Calculated properties

## ordered InP0.25As0.375Sb0.375 [#8]
r²SCAN results
unit-cell parameter a: 7.621 angstrom
b: 4.400 angstrom
c-axis length: 28.96 angstrom

## 1T-titanium(IV) selenide [#164]
r²SCAN+D3(BJ) results
unit-cell parameter a: 3.534 angstrom
c-axis length: 6.041 angstrom
lab value: a = 3.53, c = 6 Å (CdI2 type)

## niobium oxydibromide [#5]
HSE06+D3 results
unit-cell parameter a: 14.34 angstrom
b: 3.873 angstrom
c-axis length: 6.989 angstrom
ρ: 4.766 g/cm³
average distance from each atom to its closest neighbor: 2.205 angstrom
∠(a, c) of the conventional cell: 105.2 °

## Sc5Co2Au [Fmmm], Li substituting for Au, 1 in 4
r²SCAN results
unit-cell parameter a: 9.923 angstrom
b: 9.950 angstrom
c-axis length: 12.28 angstrom
average bond length at the dopant site (10 nearest neighbors): 3.056 angstrom
volume change per atom: 0.180 %

## sodium zinc arsenate [#82], Al_Zn, substituted fraction x = 1/5
r²SCAN results
unit-cell parameter a: 5.067 angstrom
c-axis length: 7.883 angstrom
average bond length at the dopant site (4 nearest neighbors): 1.758 angstrom
volume change per atom: 1.169 %

## La6SnP2Se3 [#2], S_Se (site 1 of 2), substituted fraction x = 1/9
r²SCAN results
unit-cell parameter a: 4.363 angstrom
b: 8.743 angstrom
c-axis length: 9.767 angstrom
average bond length at the dopant site (6 nearest neighbors): 3.046 angstrom
volume change per atom: -0.626 %

## rubidium hexafluorohafnate(IV) [#164], Cs_Rb, substituted fraction x = 1/6
GGA-PBEsol results
unit-cell parameter a: 6.123 angstrom
c-axis length: 4.824 angstrom
average bond length at the dopant site (12 nearest neighbors): 3.103 angstrom
volume change per atom: 2.358 %

## nickel cobalt oxide [#141], Au_Ni, substituted fraction x = 1/4
GGA-PBEsol results
unit-cell parameter a: 5.688 angstrom
c-axis length: 8.091 angstrom
average bond length at the dopant site (4 nearest neighbors): 2.087 angstrom
volume change per atom: 3.434 %

## La4Ga2Al [#166], Sn_Ga, substituted fraction x = 1/8
r²SCAN results
unit-cell parameter a: 5.312 angstrom
c-axis length: 25.89 angstrom
average bond length at the dopant site (11 nearest neighbors): 3.479 angstrom
volume change per atom: 1.702 %

## In7P5As2 [#119], Ge_In (site 2 of 4), substituted fraction x = 1/14
r²SCAN results
unit-cell parameter a: 4.219 angstrom
c-axis length: 41.47 angstrom
average bond length at the dopant site (4 nearest neighbors): 2.473 angstrom
volume change per atom: -0.563 %

## HfTaSn2S8 [#12], Al_Sn, substituted fraction x = 1/4
r²SCAN+D3(BJ) results
unit-cell parameter a: 23.75 angstrom
b: 3.549 angstrom
c-axis length: 6.168 angstrom
average bond length at the dopant site (6 nearest neighbors): 2.435 angstrom
volume change per atom: -3.874 %

## Ru6NiAl7 [#148], Ge_Al (next to 1 Ni and 7 Ru), substituted fraction x = 1/14
r²SCAN results
unit-cell parameter a: 11.11 angstrom
c-axis length: 5.134 angstrom
average bond length at the dopant site (8 nearest neighbors): 2.545 angstrom
volume change per atom: 0.019 %

## Co4ZnGa3 [#123]
GGA-PBEsol results
unit-cell parameter a: 2.837 angstrom
c-axis length: 11.33 angstrom

## MgLaPt4Al2 [#166], Ga_Al, substituted fraction x = 1/8
r²SCAN results
unit-cell parameter a: 4.292 angstrom
c-axis length: 26.89 angstrom
average bond length at the dopant site (10 nearest neighbors): 2.808 angstrom
volume change per atom: 0.034 %

## Co2Ni3Cu2 [I4mm]
r²SCAN results
unit-cell parameter a: 2.466 angstrom
c-axis length: 24.93 angstrom

## GeSi7C7Sn [R3m], As substituting for C (site 4 of 7), 14.3% As
r²SCAN results
unit-cell parameter a: 3.265 angstrom
c-axis length: 68.07 angstrom
average bond length at the dopant site (4 nearest neighbors): 2.314 angstrom
volume change per atom: 9.191 %

## Ba2CdSe2F2 [#115]
r²SCAN results
unit-cell parameter a: 4.290 angstrom
c-axis length: 9.549 angstrom

## zinc tin antimonide [#122], Y_Sn, 12.5% Y substitution
r²SCAN results
unit-cell parameter a: 6.310 angstrom
c-axis length: 12.82 angstrom
average bond length at the dopant site (4 nearest neighbors): 2.969 angstrom
volume change per atom: 1.102 %

## ScTaN2 [P63/mmc], V substituting for Sc, 1 in 8
GGA-PBEsol results
unit-cell parameter a: 3.036 angstrom
c-axis length: 10.50 angstrom
average bond length at the dopant site (6 nearest neighbors): 2.151 angstrom
volume change per atom: -0.960 %

## spinel Sc2ZnO4, Ga_Sc, substituted fraction x = 1/8
r²SCAN results
unit-cell parameter a: 8.678 angstrom
average bond length at the dopant site (6 nearest neighbors): 2.026 angstrom
volume change per atom: -1.653 %

## Ti8Al2C3N3 [#164], Ga_Al, 25% Ga substitution
r²SCAN results
unit-cell parameter a: 3.034 angstrom
c-axis length: 23.34 angstrom
average bond length at the dopant site (12 nearest neighbors): 2.917 angstrom
volume change per atom: -0.222 %

## CaAuPb2 [#129]
r²SCAN results
unit-cell parameter a: 4.757 angstrom
c-axis length: 9.373 angstrom
ρ: 10.20 g/cm³
average distance from each atom to its closest neighbor: 3.127 angstrom
average nearest-neighbor distance around Au (CN = 12): 3.164 angstrom

## BaCuSn [#129]
r²SCAN results
unit-cell parameter a: 4.750 angstrom
c-axis length: 7.687 angstrom
ρ: 6.120 g/cm³
average distance from each atom to its closest neighbor: 2.938 angstrom
smallest interatomic separation: 2.714 angstrom

## Cd7S6Se [#160]
r²SCAN results
unit-cell parameter a: 4.181 angstrom
c-axis length: 71.74 angstrom

## L12 VCo3, Pb_Co, substituted fraction x = 1/24
r²SCAN results
unit-cell parameter a: 3.520 angstrom
average bond length at the dopant site (12 nearest neighbors): 2.615 angstrom
volume change per atom: 3.868 %

## Sc3Pd2Zn3 [P-62m]
r²SCAN results
unit-cell parameter a: 6.947 angstrom
c-axis length: 3.441 angstrom
ρ: 6.278 g/cm³
average distance from each atom to its closest neighbor: 2.721 angstrom
smallest interatomic separation: 2.721 angstrom

## Cd6S5Se [P1], P substituting for S (site 5 of 5), 1 in 10
r²SCAN results
unit-cell parameter a: 4.176 angstrom
b: 6.813 angstrom
c-axis length: 11.18 angstrom
average bond length at the dopant site (4 nearest neighbors): 2.529 angstrom
volume change per atom: 0.132 %

## SrLaCu2As2 [#164]
r²SCAN results
unit-cell parameter a: 4.191 angstrom
c-axis length: 8.636 angstrom
ρ: 6.363 g/cm³
average distance from each atom to its closest neighbor: 2.682 angstrom
smallest interatomic separation: 2.424 angstrom

## Pt2Ni12Ge7 [#174]
r²SCAN results
unit-cell parameter a: 10.06 angstrom
c-axis length: 2.930 angstrom

## Co2FeSi [Pm-3m]
r²SCAN results
unit-cell parameter a: 5.598 angstrom
ρ: 7.643 g/cm³
average distance from each atom to its closest neighbor: 2.404 angstrom
average nearest-neighbor distance around Si (CN = 8): 2.404 angstrom

## Ta4AlC3 [P63/mmc], Fe substituting for Ta (3-fold site), 12.5% Fe
r²SCAN results
unit-cell parameter a: 3.104 angstrom
c-axis length: 23.63 angstrom
average bond length at the dopant site (3 nearest neighbors): 1.902 angstrom
volume change per atom: -3.454 %

## Y5Ir2Ga [#69], La_Y (3-fold site), substituted fraction x = 1/20
r²SCAN results
unit-cell parameter a: 10.88 angstrom
b: 10.91 angstrom
c-axis length: 13.36 angstrom
average bond length at the dopant site (3 nearest neighbors): 2.966 angstrom
volume change per atom: 0.812 %